First-principles data

[rev-vdW-DF2] NHN(ads) → NH(ads) + N(ads) on the Pt(111) surface: N···N distance in the TS, breaking bond = 1.85 Å, TS imaginary mode frequency with a frozen slab (absolute value) = 546 1/cm, total net Bader charge of the adsorbed species in the TS geometry = -0.73 e, zero-point energy contribution to the forward activation barrier = -0.07 eV